r2SCAN gives a (110)-oriented surface of Ag₂BeSnS₄ [I-42m] (terminated by half a plane of Ag over S, from the bulk band edges) an ionisation energy of 5.90 eV.

HSE06 gives a (10-10)-oriented surface of glaserite tripotassium sodium disulfate (terminated by half a plane of KNa over 2 O, from the bulk band edges) an EA of -1.26 eV.

r2SCAN with HSE06 band edges predicts that an indium monovacancy (V_In) in Bi₃In₅S₁₂ [C2/m] (2c site (0, 0, 0.5), most favorable growth conditions for this defect) (remark: further charges may be stable) has a defect formation enthalpy with the Fermi energy at midgap of 0.92 eV.

HSE06 gives a (110)-oriented surface of AgMg₂AlTe₄ [I-42m] (terminated by AgAlTe₂ over Te, from the bulk band edges) an EA of 3.37 eV.

r2SCAN+rVV10 with HSE06 band edges gives an oxygen-for-iodine substitution (O_I) in alpha-beryllium iodide [Ibam] (chemical potential limit: equilibrium with host decomposition phases) (remark: further charges may be stable) a formation energy (charge 0, Fermi level at VBM) of 3.05 eV and a formation energy (charge -1, Fermi level at VBM) of 4.90 eV.

r2SCAN+U predicts that a neutral Mg vacancy in MgVO3 [Cmcm] (Mg-rich) has a formation energy of 5.50 eV.

r2SCAN gives a neutral antimony monovacancy (V_Sb) in SrAg₄Sb₂ [R-3m] (antimony chemical potential at its upper limit) (remark: ends as Ag on Sb's site beside a vacancy of Ag) a formation energy of 1.46 eV.

r2SCAN+U predicts that a random solid solution of TiV₃O₇ [P1] has an average magnitude of the local Ti spin moment (atomic spheres) of 0.07 μ_B and an average magnitude of the local V spin moment (atomic spheres) of 1.29 μ_B.

r2SCAN+U predicts that the Ca_Fe–Fe_Ca double antisite in orthorhombic calcium ferrate(IV) (charge: 0) has a formation energy of a close antisite pair of 2.94 eV.

r2SCAN predicts that tetragonal platinum monosulfide has a formation energy of -0.55 eV atom⁻¹. Experiment gives it a formation enthalpy of -81.6 kJ/mol, or -0.423 eV/atom (cooperite).

r2SCAN with HSE06 band edges predicts that Al on Ge's site in stannite Cu2CdGeSe4 [I-42m] (in the growth that favours it most) has a defect formation enthalpy with the Fermi energy at midgap of 0.49 eV.

r2SCAN+rVV10 with HSE06 band edges gives the tellurium self-interstitial (Teᵢ) in Y₂TeSe₂ [Immm] (remark: further charges may be stable) a charge-state transition level (+1/+4) referenced to the VBM of 0.09 eV, a charge-state transition level (+1/+4) under the CBM of 2.04 eV, a charge-state transition level (0/+1) referenced to the VBM of 0.10 eV, a donor ionization energy (0/+1) of 2.04 eV, a charge-state transition level (-2/-1) referenced to the VBM of 2.12 eV and a charge-state transition level (-2/-1) under the CBM of 0.02 eV.